Relaxed structures from a DFT study of Zr(N(CH3)2)4 adsorbed on Al-terminated D023-ZrAl3(110)

They can include metastable forms and reference structures, such as a clean host or a free molecule. Learned potentials proposed many of the starting structures, and made any amorphous part.

A slab (Al110C8H24N4Zr31), relaxed in rev-vdW-DF2 with the first 80 atoms held:
177
Lattice="16.5987 0 0 -7.5872 14.7631 0 0 0 27.5" pbc="T T F"
Al 8.299 0 6
Al 15.389 0.738 6
Al 5.881 1.476 6
Al 12.971 2.215 6
Al 3.462 2.953 6
Al 10.552 3.691 6
Al 1.044 4.429 6
Al 8.134 5.167 6
Al -1.375 5.905 6
Al 5.715 6.643 6
Al -3.794 7.382 6
Al 3.296 8.12 6
Al 10.386 8.858 6
Al 0.878 9.596 6
Al 7.968 10.334 6
Al -1.541 11.072 6
Al 5.549 11.81 6
Al -3.959 12.549 6
Al 3.131 13.287 6
Al -6.378 14.025 6
Al 3.546 0.37 7.417
Zr 10.692 1.2 7.417
Zr 1.07 1.753 7.417
Al 8.216 2.583 7.417
Al -1.292 3.323 7.417
Zr 5.854 4.153 7.417
Zr 12.831 4.705 7.417
Al 3.379 5.535 7.417
Al 10.47 6.275 7.417
Zr 1.017 7.105 7.417
Zr 7.994 7.658 7.417
Al -1.458 8.488 7.417
Al 5.633 9.228 7.417
Zr -3.82 10.058 7.417
Zr 3.157 10.611 7.417
Al 10.303 11.441 7.417
Al 0.796 12.181 7.417
Zr 7.942 13.011 7.417
Zr -1.68 13.563 7.417
Al 5.466 14.393 7.417
Al 8.299 0 8.834
Al 15.389 0.738 8.834
Al 5.881 1.476 8.834
Al 12.971 2.215 8.834
Al 3.462 2.953 8.834
Al 10.552 3.691 8.834
Al 1.044 4.429 8.834
Al 8.134 5.167 8.834
Al -1.375 5.905 8.834
Al 5.715 6.643 8.834
Al -3.794 7.382 8.834
Al 3.296 8.12 8.834
Al 10.386 8.858 8.834
Al 0.878 9.596 8.834
Al 7.968 10.334 8.834
Al -1.541 11.072 8.834
Al 5.549 11.81 8.834
Al -3.959 12.549 8.834
Al 3.131 13.287 8.834
Al -6.378 14.025 8.834
Zr 3.488 0.276 10.25
Al 10.634 1.106 10.25
Al 1.127 1.846 10.25
Zr 8.273 2.676 10.25
Zr -1.349 3.229 10.25
Al 5.797 4.059 10.25
Al 12.889 4.799 10.25
Zr 3.436 5.629 10.25
Zr 10.413 6.182 10.25
Al 0.96 7.012 10.25
Al 8.051 7.752 10.25
Zr -1.401 8.582 10.25
Zr 5.576 9.134 10.25
Al -3.877 9.964 10.25
Al 3.214 10.704 10.25
Zr 10.36 11.534 10.25
Zr 0.738 12.087 10.25
Al 7.885 12.917 10.25
Al -1.623 13.657 10.25
Zr 5.523 14.487 10.25
Al 10.385 8.859 11.521
Al 3.14 13.287 11.546
Al 8.296 0 11.577
Al 5.879 1.481 11.578
Al 3.458 2.953 11.583
Al 1.042 4.427 11.584
Al -1.37 5.901 11.58
Al -3.788 7.375 11.576
Al 7.973 10.339 11.618
Al 5.553 11.816 11.646
Al 15.37 0.732 11.712
Al 12.983 2.207 11.71
Al 10.533 3.706 11.717
Al 8.146 5.158 11.717
Al 5.701 6.662 11.721
Al 3.321 8.121 11.731
Al 0.872 9.607 11.723
Al -1.513 11.06 11.717
Al -3.959 12.55 11.698
Al -6.367 14.004 11.727
Zr 10.665 1.205 13.033
Zr 5.84 4.151 13.05
Zr 12.841 4.71 13.043
Zr 8.016 7.676 13.038
Zr -3.805 10.032 13.03
Zr -1.677 13.578 13.045
Zr 1.057 1.736 13.061
Zr 1.022 7.094 13.053
Zr 3.172 10.647 13.068
Zr 7.935 12.985 13.09
Al 5.459 14.435 13.253
Al 8.252 2.673 13.405
Al -1.343 3.238 13.395
Al 3.43 5.624 13.414
Al 10.422 6.164 13.402
Al -1.393 8.562 13.402
Al 5.644 9.259 13.447
Al 10.374 11.523 13.416
Al 0.728 12.094 13.403
Al 3.46 0.256 13.483
Al 10.451 8.796 14.106
Al 8.278 0.019 14.224
Al 5.864 1.482 14.222
Al 3.451 2.944 14.23
Al 1.045 4.413 14.232
Al -1.367 5.897 14.228
Al -3.766 7.367 14.221
Al 3.057 13.315 14.159
Al 8.075 10.293 14.402
Al 15.303 0.707 14.504
Al 12.969 2.199 14.528
Al 5.713 6.681 14.546
Al 5.529 11.955 14.486
Al -3.923 12.512 14.5
Al 10.541 3.689 14.558
Al 8.135 5.174 14.554
Al 3.334 8.139 14.566
Al 0.885 9.601 14.56
Al -1.523 11.057 14.556
Al -6.451 14.028 14.746
H 5.469 14.582 16.232
H 10.436 10.706 16.311
N 8.35 10.291 16.431
H 6.533 9.18 16.489
N 5.633 12.461 16.463
Zr 7.922 12.476 16.53
H 3.92 13.742 16.525
H 10.038 9.016 16.679
N -6.804 13.919 16.711
C 5 13.753 16.785
H -0.3 1.006 16.855
H 7.978 8.26 16.902
C 9.739 10.067 16.872
C 7.49 9.244 17.024
H 5.248 10.434 17.033
H 1.457 1.159 17.054
H -5.407 12.341 17.072
H 3.871 11.528 17.196
C 0.59 0.512 17.28
C 4.967 11.451 17.319
C -5.721 13.298 17.506
H -4.831 13.954 17.522
H 5.056 13.96 17.867
H 9.869 10.252 17.952
H 7.293 9.416 18.094
H 7.27 14.315 18.208
H 0.47 0.464 18.375
H 5.217 11.607 18.383
H -6.047 13.125 18.547
N 7.894 12.313 18.597
C 7.437 13.613 19.054
H 8.474 10.452 19.409
H 6.475 13.547 19.6
C 8.093 11.429 19.723
H 8.171 14.105 19.724
H 7.149 11.26 20.282
H 8.819 11.856 20.445

A slab (Al110C8H24N4Zr31), relaxed in rev-vdW-DF2 with the first 80 atoms held:
177
Lattice="16.5987 0 0 -7.5872 14.7631 0 0 0 27.5" pbc="T T F"
Al 8.299 0 6
Al 15.389 0.738 6
Al 5.881 1.476 6
Al 12.971 2.215 6
Al 3.462 2.953 6
Al 10.552 3.691 6
Al 1.044 4.429 6
Al 8.134 5.167 6
Al -1.375 5.905 6
Al 5.715 6.643 6
Al -3.794 7.382 6
Al 3.296 8.12 6
Al 10.386 8.858 6
Al 0.878 9.596 6
Al 7.968 10.334 6
Al -1.541 11.072 6
Al 5.549 11.81 6
Al -3.959 12.549 6
Al 3.131 13.287 6
Al -6.378 14.025 6
Al 3.546 0.37 7.417
Zr 10.692 1.2 7.417
Zr 1.07 1.753 7.417
Al 8.216 2.583 7.417
Al -1.292 3.323 7.417
Zr 5.854 4.153 7.417
Zr 12.831 4.705 7.417
Al 3.379 5.535 7.417
Al 10.47 6.275 7.417
Zr 1.017 7.105 7.417
Zr 7.994 7.658 7.417
Al -1.458 8.488 7.417
Al 5.633 9.228 7.417
Zr -3.82 10.058 7.417
Zr 3.157 10.611 7.417
Al 10.303 11.441 7.417
Al 0.796 12.181 7.417
Zr 7.942 13.011 7.417
Zr -1.68 13.563 7.417
Al 5.466 14.393 7.417
Al 8.299 0 8.834
Al 15.389 0.738 8.834
Al 5.881 1.476 8.834
Al 12.971 2.215 8.834
Al 3.462 2.953 8.834
Al 10.552 3.691 8.834
Al 1.044 4.429 8.834
Al 8.134 5.167 8.834
Al -1.375 5.905 8.834
Al 5.715 6.643 8.834
Al -3.794 7.382 8.834
Al 3.296 8.12 8.834
Al 10.386 8.858 8.834
Al 0.878 9.596 8.834
Al 7.968 10.334 8.834
Al -1.541 11.072 8.834
Al 5.549 11.81 8.834
Al -3.959 12.549 8.834
Al 3.131 13.287 8.834
Al -6.378 14.025 8.834
Zr 3.488 0.276 10.25
Al 10.634 1.106 10.25
Al 1.127 1.846 10.25
Zr 8.273 2.676 10.25
Zr -1.349 3.229 10.25
Al 5.797 4.059 10.25
Al 12.889 4.799 10.25
Zr 3.436 5.629 10.25
Zr 10.413 6.182 10.25
Al 0.96 7.012 10.25
Al 8.051 7.752 10.25
Zr -1.401 8.582 10.25
Zr 5.576 9.134 10.25
Al -3.877 9.964 10.25
Al 3.214 10.704 10.25
Zr 10.36 11.534 10.25
Zr 0.738 12.087 10.25
Al 7.885 12.917 10.25
Al -1.623 13.657 10.25
Zr 5.523 14.487 10.25
Al 5.879 1.479 11.56
Al 3.454 2.956 11.569
Al -1.371 5.902 11.559
Al -3.794 7.382 11.578
Al 10.381 8.852 11.58
Al 7.966 10.333 11.582
Al 5.546 11.81 11.582
Al 3.132 13.285 11.581
Al 0.715 14.761 11.579
Al 15.384 0.756 11.713
Al 12.98 2.209 11.701
Al 10.53 3.704 11.721
Al 1.051 4.426 11.655
Al 8.149 5.16 11.719
Al 5.697 6.654 11.721
Al 3.308 8.107 11.718
Al 0.865 9.604 11.717
Al -1.517 11.057 11.717
Al -3.957 12.546 11.689
Al -6.357 14.02 11.723
Zr 10.681 1.189 13.043
Zr 5.848 4.137 13.047
Zr 12.829 4.721 13.044
Zr 1 7.092 13.043
Zr -3.829 10.038 13.041
Zr 7.937 13.01 13.039
Zr -1.659 13.573 13.04
Zr 1.084 1.762 13.111
Zr 7.994 7.669 13.051
Zr 3.164 10.616 13.053
Al 3.477 0.235 13.43
Al 8.272 2.667 13.408
Al -1.315 3.295 13.382
Al 3.386 5.567 13.363
Al 10.418 6.202 13.405
Al -1.412 8.577 13.399
Al 5.581 9.146 13.411
Al 10.36 11.557 13.448
Al 0.754 12.098 13.404
Al 5.501 14.46 13.38
Al 5.902 1.471 14.186
Al 3.501 2.906 14.198
Al -1.398 5.939 14.185
Al 12.796 7.385 14.228
Al 10.379 8.864 14.225
Al 7.973 10.344 14.229
Al 5.559 11.813 14.23
Al 3.132 13.286 14.232
Al 0.72 14.76 14.229
Al 15.355 0.755 14.491
Al 12.968 2.208 14.491
Al 1.037 4.444 14.488
Al 3.298 8.085 14.546
Al -3.905 12.506 14.476
Al 10.543 3.701 14.558
Al 8.141 5.164 14.557
Al 5.682 6.638 14.551
Al 0.872 9.588 14.553
Al -1.519 11.06 14.552
Al -6.436 14.046 14.724
H 4.355 0.8 16.397
Zr 1.172 1.918 16.503
N 1.181 4.347 16.454
H 3.32 4.465 16.517
H 14.58 3.004 16.604
H 2.483 6.04 16.604
N -6.459 14.208 16.672
H -0.893 4.75 16.755
C 2.435 4.979 16.919
H -4.371 13.86 16.914
H 8.008 14.097 16.85
H 0.182 6.143 17.036
H 8.84 12.525 16.955
C 0.087 5.045 17.154
C 8.911 13.596 17.229
H -5.405 12.466 17.323
C 4.281 1.332 17.358
H 5.05 2.132 17.362
C -5.328 13.571 17.367
N 2.955 1.883 17.552
C 14.744 2.545 17.59
H 13.978 1.752 17.719
N -0.518 1.996 17.699
H 2.493 4.96 18.02
H 4.548 0.618 18.164
H 0.1 4.815 18.235
H 8.912 13.662 18.329
H 14.553 3.315 18.365
H -5.301 13.862 18.434
C 2.862 2.476 18.882
C -0.319 1.461 19.041
H 1.896 2.982 19.038
H 3.657 3.23 19.038
H 0.651 0.947 19.136
H 15.492 0.728 19.298
H 2.975 1.708 19.674
H -0.355 2.264 19.805

A slab (Al110C8H24N4Zr31), relaxed in rev-vdW-DF2 with the first 80 atoms held:
177
Lattice="16.5987 0 0 -7.5872 14.7631 0 0 0 27.5" pbc="T T F"
Al 8.299 0 6
Al 15.389 0.738 6
Al 5.881 1.476 6
Al 12.971 2.215 6
Al 3.462 2.953 6
Al 10.552 3.691 6
Al 1.044 4.429 6
Al 8.134 5.167 6
Al -1.375 5.905 6
Al 5.715 6.643 6
Al -3.794 7.382 6
Al 3.296 8.12 6
Al 10.386 8.858 6
Al 0.878 9.596 6
Al 7.968 10.334 6
Al -1.541 11.072 6
Al 5.549 11.81 6
Al -3.959 12.549 6
Al 3.131 13.287 6
Al -6.378 14.025 6
Al 3.546 0.37 7.417
Zr 10.692 1.2 7.417
Zr 1.07 1.753 7.417
Al 8.216 2.583 7.417
Al -1.292 3.323 7.417
Zr 5.854 4.153 7.417
Zr 12.831 4.705 7.417
Al 3.379 5.535 7.417
Al 10.47 6.275 7.417
Zr 1.017 7.105 7.417
Zr 7.994 7.658 7.417
Al -1.458 8.488 7.417
Al 5.633 9.228 7.417
Zr -3.82 10.058 7.417
Zr 3.157 10.611 7.417
Al 10.303 11.441 7.417
Al 0.796 12.181 7.417
Zr 7.942 13.011 7.417
Zr -1.68 13.563 7.417
Al 5.466 14.393 7.417
Al 8.299 0 8.834
Al 15.389 0.738 8.834
Al 5.881 1.476 8.834
Al 12.971 2.215 8.834
Al 3.462 2.953 8.834
Al 10.552 3.691 8.834
Al 1.044 4.429 8.834
Al 8.134 5.167 8.834
Al -1.375 5.905 8.834
Al 5.715 6.643 8.834
Al -3.794 7.382 8.834
Al 3.296 8.12 8.834
Al 10.386 8.858 8.834
Al 0.878 9.596 8.834
Al 7.968 10.334 8.834
Al -1.541 11.072 8.834
Al 5.549 11.81 8.834
Al -3.959 12.549 8.834
Al 3.131 13.287 8.834
Al -6.378 14.025 8.834
Zr 3.488 0.276 10.25
Al 10.634 1.106 10.25
Al 1.127 1.846 10.25
Zr 8.273 2.676 10.25
Zr -1.349 3.229 10.25
Al 5.797 4.059 10.25
Al 12.889 4.799 10.25
Zr 3.436 5.629 10.25
Zr 10.413 6.182 10.25
Al 0.96 7.012 10.25
Al 8.051 7.752 10.25
Zr -1.401 8.582 10.25
Zr 5.576 9.134 10.25
Al -3.877 9.964 10.25
Al 3.214 10.704 10.25
Zr 10.36 11.534 10.25
Zr 0.738 12.087 10.25
Al 7.885 12.917 10.25
Al -1.623 13.657 10.25
Zr 5.523 14.487 10.25
Al 8.305 0.001 11.581
Al 5.883 1.473 11.577
Al 3.456 2.954 11.577
Al 1.039 4.433 11.577
Al 12.806 7.375 11.551
Al 10.382 8.859 11.574
Al 7.965 10.343 11.581
Al 5.546 11.812 11.587
Al 3.131 13.285 11.587
Al 15.372 0.753 11.726
Al 12.991 2.209 11.724
Al 10.543 3.697 11.718
Al 8.167 5.151 11.718
Al -1.369 5.902 11.656
Al 5.733 6.636 11.66
Al 3.312 8.108 11.718
Al 0.853 9.599 11.724
Al -1.55 11.079 11.675
Al -3.988 12.571 11.717
Al -6.368 14.02 11.721
Zr 5.866 4.117 13.029
Zr 12.839 4.73 13.047
Zr 8.016 7.677 13.036
Zr -3.853 10.054 13.024
Zr -1.678 13.587 13.037
Zr 10.693 1.188 13.054
Zr 1.08 1.77 13.054
Zr 1.025 7.087 13.104
Zr 3.142 10.601 13.075
Zr 7.927 13.006 13.054
Al 3.482 5.634 13.335
Al 3.498 0.295 13.403
Al 8.277 2.652 13.403
Al -1.309 3.315 13.378
Al 10.416 6.193 13.4
Al -1.424 8.558 13.357
Al 5.566 9.128 13.417
Al 10.336 11.523 13.398
Al 0.733 12.085 13.44
Al 5.514 14.477 13.414
Al 5.89 1.472 14.23
Al 3.484 2.947 14.22
Al 1.117 4.432 14.205
Al 12.768 7.399 14.165
Al 10.378 8.867 14.225
Al 7.957 10.339 14.228
Al 5.536 11.797 14.234
Al 3.124 13.273 14.235
Al 0.716 14.76 14.228
Al 5.799 6.599 14.414
Al -1.603 11.106 14.429
Al 8.157 5.146 14.549
Al -1.414 5.94 14.49
Al -3.988 12.559 14.548
Al 15.377 0.775 14.557
Al 13.007 2.232 14.555
Al 10.56 3.698 14.553
Al 3.283 8.112 14.641
Al -6.372 14.023 14.554
Al 0.824 9.598 14.674
H -1.567 8.606 16.243
H 3.764 5.663 16.443
Zr 0.983 7.017 16.35
H -0.222 4.049 16.472
N -1.263 5.93 16.466
N 3.329 7.758 16.571
N 0.427 9.217 16.64
H -1.976 3.933 16.741
H 5.172 6.707 16.804
H -2.851 7.354 16.779
H 3.69 9.848 16.828
C -1.077 4.543 16.955
C 4.08 6.564 16.987
C -1.004 9.187 16.984
H -1.431 10.211 16.98
H 2.206 3.797 17.062
H 13.315 5.669 17.094
C -2.466 6.408 17.182
H 2.037 10.509 17.17
H 5.037 8.805 17.28
C 3.934 8.891 17.304
C 1.056 10.207 17.539
H 0.427 11.115 17.58
N 1.492 5.638 17.772
C 2.01 4.312 18.015
H -0.905 4.533 18.046
H -1.174 8.768 17.994
H 3.974 6.38 18.071
H -2.254 6.552 18.259
H 3.619 8.914 18.364
H 1.293 3.694 18.591
H 2.956 4.338 18.593
H 1.16 9.822 18.571
H 0.834 7.398 18.765
C 1.226 6.376 18.99
H 0.457 5.888 19.623
H 2.135 6.532 19.607

A slab (Al110C8H24N4Zr31), relaxed in rev-vdW-DF2 with the first 80 atoms held:
177
Lattice="16.5987 0 0 -7.5872 14.7631 0 0 0 27.5" pbc="T T F"
Al 8.299 0 6
Al 15.389 0.738 6
Al 5.881 1.476 6
Al 12.971 2.215 6
Al 3.462 2.953 6
Al 10.552 3.691 6
Al 1.044 4.429 6
Al 8.134 5.167 6
Al -1.375 5.905 6
Al 5.715 6.643 6
Al -3.794 7.382 6
Al 3.296 8.12 6
Al 10.386 8.858 6
Al 0.878 9.596 6
Al 7.968 10.334 6
Al -1.541 11.072 6
Al 5.549 11.81 6
Al -3.959 12.549 6
Al 3.131 13.287 6
Al -6.378 14.025 6
Al 3.546 0.37 7.417
Zr 10.692 1.2 7.417
Zr 1.07 1.753 7.417
Al 8.216 2.583 7.417
Al -1.292 3.323 7.417
Zr 5.854 4.153 7.417
Zr 12.831 4.705 7.417
Al 3.379 5.535 7.417
Al 10.47 6.275 7.417
Zr 1.017 7.105 7.417
Zr 7.994 7.658 7.417
Al -1.458 8.488 7.417
Al 5.633 9.228 7.417
Zr -3.82 10.058 7.417
Zr 3.157 10.611 7.417
Al 10.303 11.441 7.417
Al 0.796 12.181 7.417
Zr 7.942 13.011 7.417
Zr -1.68 13.563 7.417
Al 5.466 14.393 7.417
Al 8.299 0 8.834
Al 15.389 0.738 8.834
Al 5.881 1.476 8.834
Al 12.971 2.215 8.834
Al 3.462 2.953 8.834
Al 10.552 3.691 8.834
Al 1.044 4.429 8.834
Al 8.134 5.167 8.834
Al -1.375 5.905 8.834
Al 5.715 6.643 8.834
Al -3.794 7.382 8.834
Al 3.296 8.12 8.834
Al 10.386 8.858 8.834
Al 0.878 9.596 8.834
Al 7.968 10.334 8.834
Al -1.541 11.072 8.834
Al 5.549 11.81 8.834
Al -3.959 12.549 8.834
Al 3.131 13.287 8.834
Al -6.378 14.025 8.834
Zr 3.488 0.276 10.25
Al 10.634 1.106 10.25
Al 1.127 1.846 10.25
Zr 8.273 2.676 10.25
Zr -1.349 3.229 10.25
Al 5.797 4.059 10.25
Al 12.889 4.799 10.25
Zr 3.436 5.629 10.25
Zr 10.413 6.182 10.25
Al 0.96 7.012 10.25
Al 8.051 7.752 10.25
Zr -1.401 8.582 10.25
Zr 5.576 9.134 10.25
Al -3.877 9.964 10.25
Al 3.214 10.704 10.25
Zr 10.36 11.534 10.25
Zr 0.738 12.087 10.25
Al 7.885 12.917 10.25
Al -1.623 13.657 10.25
Zr 5.523 14.487 10.25
Al 8.303 0 11.574
Al 5.879 1.48 11.575
Al 3.458 2.952 11.568
Al -1.367 5.911 11.564
Al -3.795 7.388 11.576
Al 10.381 8.857 11.58
Al 7.966 10.34 11.588
Al 5.555 11.812 11.588
Al 3.133 13.278 11.582
Al 15.377 0.75 11.711
Al 12.953 2.225 11.65
Al 10.517 3.709 11.717
Al 1.047 4.426 11.654
Al 8.142 5.161 11.72
Al 5.693 6.652 11.727
Al 3.31 8.102 11.728
Al 0.868 9.6 11.721
Al -1.514 11.051 11.717
Al -3.951 12.541 11.68
Al -6.356 14.016 11.728
Zr 10.667 1.182 13.031
Zr 12.821 4.744 13.023
Zr -3.827 10.038 13.044
Zr -1.641 13.569 13.024
Zr 1.069 1.755 13.084
Zr 5.842 4.134 13.054
Zr 1.002 7.083 13.059
Zr 7.993 7.673 13.053
Zr 3.171 10.615 13.055
Zr 7.961 13.024 13.088
Al 3.512 0.255 13.283
Al 8.259 2.66 13.401
Al -1.345 3.27 13.373
Al 3.38 5.55 13.384
Al 10.412 6.21 13.399
Al -1.411 8.57 13.398
Al 5.582 9.143 13.416
Al 0.764 12.096 13.399
Al 5.518 14.476 13.397
Al 10.375 11.571 13.506
Al 5.896 1.462 14.215
Al 3.469 2.87 14.19
Al -1.393 5.925 14.189
Al 12.795 7.387 14.228
Al 10.381 8.87 14.226
Al 7.979 10.35 14.236
Al 5.564 11.817 14.236
Al 3.136 13.281 14.231
Al 0.718 14.757 14.228
Al 12.89 2.26 14.372
Al -3.882 12.52 14.448
Al 10.53 3.712 14.545
Al 1.016 4.4 14.482
Al -1.508 11.064 14.548
Al 15.354 0.772 14.604
Al 8.135 5.164 14.552
Al 5.679 6.634 14.56
Al 3.302 8.08 14.56
Al 0.874 9.589 14.555
Al -6.263 14.122 14.718
H 3.737 0.753 16.228
H 14.61 3.16 16.408
N 1.159 4.147 16.486
N 15.216 1.127 16.59
Zr 0.748 1.844 16.573
H 3.303 4.025 16.558
H 2.651 5.679 16.596
N -5.741 14.611 16.637
H -3.76 13.806 16.709
H 7.532 13.772 16.741
H 13.31 2.04 16.878
C 2.477 4.644 16.948
H -0.87 4.709 16.862
C -4.297 14.759 16.89
C 14.389 2.269 17.016
H 0.317 5.993 17.144
H 6.03 14.614 17.143
C 0.14 4.906 17.246
C 7.129 14.661 17.247
H 9.313 13.355 17.413
H -5.649 12.682 17.524
C -6.241 13.613 17.61
H 3.481 0.273 17.941
H 2.535 4.647 18.048
H 14.532 2.521 18.08
H 2.662 2.349 18.197
H 0.168 4.639 18.318
H 7.383 14.616 18.317
N 0.628 1.887 18.644
H -6.155 13.987 18.645
C 1.983 2.204 19.064
H 15.364 1.43 19.53
H 2.428 1.392 19.674
H 2.033 3.138 19.656
C -0.2 1.653 19.807
H 0.178 0.804 20.412
H -0.214 2.54 20.473
